{"formula": "Cl at the coincidence boundary between Cu (001) and TiN (001)", "case": "energetically preferred site, 0.83 nm² of interface per solute atom, 13:9 surface cells matched at 33.7°, mismatch strain of 1.5% and 1.5% taken up by TiN", "xc": "DFT-r2SCAN", "remark": "an idealized interface, with no sites tried inside the TiN", "shortest Cl-Cu distance from the solute [Å]": 2.43, "shortest Cl-Ti distance from the solute [Å]": 2.51, "shortest Cl-N distance from the solute [Å]": 2.91, "net atomic charge of the Cl solute (Bader) [e]": -0.67, "V_Vor(Cl solute) [Å3]": 15.1}